Computed values

ZnCl2 [P42/nmc], holes by r2SCAN + SOC => Seebeck coefficient S at T = 300 K and doping concentration 1e+18 cm⁻³ 674 μV K⁻¹, Seebeck coefficient S at T = 300 K and doping concentration 1e+19 cm⁻³ 476 μV K⁻¹, Seebeck coefficient S at T = 300 K and doping concentration 1e+20 cm⁻³ 287 μV K⁻¹, Seebeck coefficient S at T = 300 K and doping concentration 1e+21 cm⁻³ 130 μV K⁻¹